Computed values

Q: What does DD-RSH-CAM give for substitutional Ba on the Hf site in monoclinic HfO₂ (space group P2₁/c)?
A: The r_min(Ba–O), charge state q = +2 is 2.35 Å, the Ba dopant offset from the lattice site at q = +2 is 0.69 Å and the Ba dopant offset from the lattice site at q = 0 is 0.51 Å.

Q: What does r2SCAN give for substitutional Ba on the Ta site in LiNbO3-type LiTaO₃?
A: The r_min(Ba–O), charge state q = -3 is 2.36 Å and the Ba dopant offset from the lattice site at q = -3 is 0.42 Å.